Simulation summary

With r2SCAN+rVV10, we obtain for Ca<sub>2</sub>Ge<sub>3</sub>O<sub>8</sub> (C2/m) a shear modulus of 64 GPa and a Young's modulus of 169 GPa.